{"compound": "gallium arsenide", "space_group": "#216", "system": "ordered B-for-Ga substitution (1 per 8 Ga sites), F-43m Ga₇BAs₈ cell, zero net charge, [111] tensile loading, transverse and shear stresses relaxed", "method": "r²SCAN", "remark": "the structure may change to another form before the highest stress", "strain energy at 22.5% tensile strain [meV/atom]": 256.2}
{"compound": "disilicon dinitride oxide", "space_group": "#36", "system": "sinoite structure, axes c < b < a, uniaxial tension along [010], other stresses relaxed", "method": "r²SCAN", "strain energy at 1% tensile strain [meV/atom]": 0.8, "strain energy at 2.5% tensile strain [meV/atom]": 5.3, "strain energy at 5% tensile strain [meV/atom]": 21.5, "strain energy at 7.5% tensile strain [meV/atom]": 48.6, "strain energy at 10% tensile strain [meV/atom]": 86.2, "strain energy at 12.5% tensile strain [meV/atom]": 133.4}
{"compound": "nickel trialuminide", "space_group": "#62", "system": "D0_11 (Fe3C-type), axes ordered c < a < b, relaxed shear in the (010)[100] system", "method": "r²SCAN", "deformation energy (21% strain in shear) [meV/atom]": 130.1, "deformation energy (22.8% strain in shear) [meV/atom]": 148.9, "deformation energy (24.5% strain in shear) [meV/atom]": 166.8}
{"compound": "boron arsenide", "space_group": "#216", "system": "pure shear stress on the (001) plane in the [100] direction", "method": "r²SCAN", "deformation energy (21% strain in shear) [meV/atom]": 272.9, "deformation energy (24.5% strain in shear) [meV/atom]": 360.3, "deformation energy (28% strain in shear) [meV/atom]": 456.2, "deformation energy (31.5% strain in shear) [meV/atom]": 558.6, "deformation energy (35% strain in shear) [meV/atom]": 666.4, "deformation energy (37.2% strain in shear) [meV/atom]": 736.4}
{"compound": "aluminum antimonide", "space_group": "#216", "system": "under uniaxial tension along [111], all other stress components relaxed", "method": "r²SCAN", "strain energy at 1% tensile strain [meV/atom]": 0.9, "strain energy at 2.5% tensile strain [meV/atom]": 5.7, "strain energy at 5% tensile strain [meV/atom]": 22.0, "strain energy at 7.5% tensile strain [meV/atom]": 48.1, "strain energy at 10% tensile strain [meV/atom]": 82.7, "strain energy at 12.5% tensile strain [meV/atom]": 124.0}
{"compound": "titanium nitride", "space_group": "#225", "system": "ordered Co-for-Ti substitution (1 per 8 Ti sites), neutral Ti7CoN8 cell of symmetry Fm-3m, in tension along [100], other stresses relaxed", "method": "r²SCAN", "strain energy at 1% tensile strain [meV/atom]": 1.4, "strain energy at 2.5% tensile strain [meV/atom]": 8.4, "strain energy at 5% tensile strain [meV/atom]": 30.4, "strain energy at 7.5% tensile strain [meV/atom]": 62.4, "strain energy at 10% tensile strain [meV/atom]": 101.4, "strain energy at 12.5% tensile strain [meV/atom]": 144.6}
{"compound": "indium phosphide", "space_group": "#216", "system": "ordered Cd-for-In substitution (1 per 8 In sites), electrically neutral F-43m cell of In₇CdP₈, shear loading along [11-2] on (111), fully relaxed apart from the imposed shear", "method": "r²SCAN", "deformation energy (1.4% strain in shear) [meV/atom]": 0.3, "deformation energy (3.5% strain in shear) [meV/atom]": 1.8, "deformation energy (7% strain in shear) [meV/atom]": 7.3, "deformation energy (10.5% strain in shear) [meV/atom]": 16.2, "deformation energy (14% strain in shear) [meV/atom]": 28.3, "deformation energy (17.5% strain in shear) [meV/atom]": 43.4}
{"compound": "Cu3Sn", "space_group": "Pmmn", "system": "D0a structure, axes b < c < a, in tension along [100], other stresses relaxed", "method": "r²SCAN", "strain energy at 10.6% tensile strain [meV/atom]": 34.5, "strain energy at 11.2% tensile strain [meV/atom]": 37.4, "strain energy at 12.5% tensile strain [meV/atom]": 42.8}
{"compound": "niobium carbide", "space_group": "#225", "system": "under uniaxial tension along [110], all other stress components relaxed", "method": "r²SCAN", "remark": "past the first instability in r2SCAN", "strain energy at 40% tensile strain [meV/atom]": 1125.2, "strain energy at 42.5% tensile strain [meV/atom]": 1215.2, "strain energy at 45% tensile strain [meV/atom]": 1303.8}
{"compound": "iridium monosilicide", "space_group": "#62", "system": "MnP structure with b < a < c, sheared on the (001) plane in the [010] direction, remaining stresses relaxed to zero", "method": "r²SCAN", "deformation energy (1.4% strain in shear) [meV/atom]": 1.2, "deformation energy (3.5% strain in shear) [meV/atom]": 7.1, "deformation energy (7% strain in shear) [meV/atom]": 28.4, "deformation energy (10.5% strain in shear) [meV/atom]": 63.5, "deformation energy (12.2% strain in shear) [meV/atom]": 86.4, "deformation energy (13% strain in shear) [meV/atom]": 96.8}
{"compound": "HfO2", "space_group": "Pca21", "system": "polar orthorhombic structure, axes b < c < a, in shear on (110) along [001], other stresses relaxed", "method": "r²SCAN", "deformation energy (1.4% strain in shear) [meV/atom]": 0.7, "deformation energy (3.5% strain in shear) [meV/atom]": 4.2, "deformation energy (5.2% strain in shear) [meV/atom]": 9.3, "deformation energy (6.1% strain in shear) [meV/atom]": 12.5, "deformation energy (7% strain in shear) [meV/atom]": 16.2, "deformation energy (8.8% strain in shear) [meV/atom]": 24.5}
{"compound": "dinickel silicide", "space_group": "#62", "system": "Co₂Si-type, b < a < c, uniaxial tension along [100], all other stress components relaxed", "method": "r²SCAN", "strain energy at 1% tensile strain [meV/atom]": 0.5, "strain energy at 2.5% tensile strain [meV/atom]": 2.8, "strain energy at 3.8% tensile strain [meV/atom]": 5.7, "strain energy at 4.4% tensile strain [meV/atom]": 7.3, "strain energy at 5% tensile strain [meV/atom]": 9.1, "strain energy at 6.2% tensile strain [meV/atom]": 12.6}
{"compound": "CuPd", "space_group": "Pm-3m", "system": "in shear on (110) along [1-11], other stresses relaxed", "method": "r²SCAN", "remark": "past the first instability in r2SCAN", "deformation energy (12.2% strain in shear) [meV/atom]": 10.4, "deformation energy (14% strain in shear) [meV/atom]": 11.9}
{"compound": "copper(I) iodide", "space_group": "#216", "system": "under uniaxial tension along [100], all other stress components relaxed", "method": "r²SCAN", "remark": "past the first instability in r2SCAN", "strain energy at 60% tensile strain [meV/atom]": 752.8, "strain energy at 62.5% tensile strain [meV/atom]": 803.2, "strain energy at 65% tensile strain [meV/atom]": 853.8, "strain energy at 67.5% tensile strain [meV/atom]": 904.4, "strain energy at 70% tensile strain [meV/atom]": 954.6}
{"compound": "trinickel aluminide", "space_group": "#221", "system": "L1_2 structure, uniaxial tension along [110], all other stress components relaxed", "method": "PBEsol", "strain energy at 1% tensile strain [meV/atom]": 0.9, "strain energy at 2.5% tensile strain [meV/atom]": 5.1, "strain energy at 5% tensile strain [meV/atom]": 17.2, "strain energy at 6.2% tensile strain [meV/atom]": 24.8, "strain energy at 7.5% tensile strain [meV/atom]": 32.6, "strain energy at 10% tensile strain [meV/atom]": 47.9}
{"compound": "zinc selenide", "space_group": "#216", "system": "pure shear stress on the (111) plane in the [11-2] direction", "method": "r²SCAN", "deformation energy (21% strain in shear) [meV/atom]": 56.8, "deformation energy (24.5% strain in shear) [meV/atom]": 74.2, "deformation energy (28% strain in shear) [meV/atom]": 93.0, "deformation energy (31.5% strain in shear) [meV/atom]": 112.9, "deformation energy (35% strain in shear) [meV/atom]": 133.9, "deformation energy (38.5% strain in shear) [meV/atom]": 156.0}